Computed values

| Compound | Functional | Remark | Result |
|---|---|---|---|
| single Ir adatom on clean NiSi(010) (Pnma setting with b as the shortest axis) | r2SCAN+rVV10 | this method missed its lab check on barriers; the adatom is metastable, as it's lower once it enters or rearranges the surface; probably depends on the cell's size; the thin slab distorts; the surface is metastable, as it has a lower form | surface migration energy by the hopping mechanism, easiest direction 1.832 eV; hopping diffusion barrier E_hop along the next-easiest direction after the easiest 3.136 eV |
| single Al atom adsorbed on the H-passivated Si(100)-2×1 surface with one H per dimer atom | DFT-PBEsol | the same calculation in r2SCAN+rVV10 missed its lab check on barriers | surface migration energy by the hopping mechanism, easiest direction 0.099 eV; hopping diffusion barrier E_hop along the next-easiest direction after the easiest 0.524 eV |
| single adatom of Ru on W(110) with one quarter of its top-layer sites taken by Cr | RPBE | not checked against measurements; the slab's magnetism may be an artefact; the added element's arrangement is assumed | surface migration energy by the hopping mechanism, easiest direction 0.927 eV |
| single silver adatom on one pseudomorphic layer of Ag on Ru(0001) | r2SCAN+rVV10 | not checked against measurements; the added element's arrangement is assumed | surface migration energy by the hopping mechanism, easiest direction 0.041 eV |
| single W_ad on W-substituted Mo(110) (top-layer W atomic fraction 0.25) | r2SCAN+rVV10 | not checked against measurements; the added element's arrangement is assumed | surface migration energy by the hopping mechanism, easiest direction 0.790 eV |
| a single Cu adatom on bare tetragonal W2N(001), of the β-Mo2N type | r2SCAN+rVV10 | this method missed its lab check on barriers; the program warned about an electronic state; the slab's magnetism may be an artefact; the surface is metastable, as it has a lower form | surface migration energy by the hopping mechanism, easiest direction 1.090 eV; hopping diffusion barrier E_hop along the next-easiest direction after the easiest 1.119 eV |
| a single Zn adatom on bare GaN(10-10) | rev-vdW-DF2 | the same calculation in r2SCAN+rVV10 missed its lab check on barriers | surface migration energy by the hopping mechanism, easiest direction 0.476 eV; hopping diffusion barrier E_hop along the next-easiest direction after the easiest 0.700 eV |
| one adsorbed W atom on a (111)-oriented Ir substrate compressed by 3% along both in-plane directions | r2SCAN+rVV10 | not checked against measurements | surface migration energy by the hopping mechanism, easiest direction 0.574 eV |
| a single Ru adatom on Cu(111) with a quarter monolayer of O | RPBE | not checked against measurements; the adatom is metastable, as it's lower once it enters or rearranges the surface; the added element's arrangement is assumed | surface migration energy by the hopping mechanism, easiest direction 0.305 eV |
| single Mo atom adsorbed on graphene | r2SCAN+rVV10 | this method missed its lab check on barriers; functionals disagree on its spin | surface migration energy by the hopping mechanism, easiest direction 0.009 eV |
| single Ir adatom on the Rh(110) surface | DFT-PBEsol | the same calculation in r2SCAN+rVV10 missed its lab check on barriers; functionals disagree on its spin | surface migration energy by the hopping mechanism, easiest direction 0.759 eV; hopping diffusion barrier E_hop along the next-easiest direction after the easiest 1.941 eV; energy barrier for the exchange mechanism with a surface atom 0.788 eV |
| single Al adatom on clean NiAl(110) | RPBE | the same calculation in r2SCAN+rVV10 missed its lab check on barriers | surface migration energy by the hopping mechanism, easiest direction 0.241 eV; hopping diffusion barrier E_hop along the next-easiest direction after the easiest 0.515 eV |